With PBEsol ΔSCF on r²SCAN geometries, we obtain for a Zr atom (bonded to 5 O at 2.03 to 2.39 Å and 1 Ti at 3.63 Å; 2.7 Å into the orthorhombic Hf0.5Zr0.5O2 from the electrode's outer plane that the polarization points towards) in a stack of o-Hf0.5Zr0.5O2 layer with a TiN(111) electrode on each side (remark: atoms' shifts narrowly missed their lab check; one small model of the interface; the stack's own moments are left out; a final state screened by an electron from the metal, up to 1 eV under the poorly screened one; the oxide's binding energies are probably too high) a Zr 3d XPS binding energy difference (solid vs. Fermi level minus gas-phase ZrF4 vs. vacuum level) of -10.22 eV.
Calculations on a Zr atom (bonded to 8 O at 2.08 to 2.51 Å; 2.1 Å from the defect's centre; 3.1 Å into the monoclinic ZrO2(010) from the electrode's outer plane) at an O vacancy (2.0 Å into the monoclinic ZrO2(010) from the electrode's outer plane) in a stack of metal-insulator-metal stack of monoclinic (010) ZrO2 with (001) TiN electrodes and an additional oxygen dose of 5.5 × 10¹⁴ atoms/cm² with PBEsol ΔSCF on r²SCAN geometries (remark: atoms' shifts narrowly missed their lab check; one small model of the interface; includes a wider rearrangement of the stack; atoms move off their sites; the defect has rebonded away from its first site; a final state screened by an electron from the metal, up to 1 eV under the poorly screened one; the oxide's binding energies are probably too high) yield a Zr 3d XPS binding energy difference (solid vs. Fermi level minus gas-phase ZrF4 vs. vacuum level) of -8.85 eV.
With PBEsol ΔSCF on r²SCAN geometries, we obtain for a Zr atom (bonded to 7 O at 2.04 to 2.33 Å; 3.1 Å into the orthorhombic Hf0.5Zr0.5O2 from the electrode's outer plane that the polarization points towards) in a stack of metal–insulator–metal stack of o-Hf0.5Zr0.5O2 and two W(001) contacts, enriched in oxygen by 6.0 atoms per nm² (remark: atoms' shifts narrowly missed their lab check; one small model of the interface; the stack has a lower, rebuilt form; a final state screened by an electron from the metal, up to 1 eV under the poorly screened one; the oxide's binding energies are probably too high) a Zr 3d XPS binding energy difference (solid vs. Fermi level minus gas-phase ZrF4 vs. vacuum level) of -9.31 eV.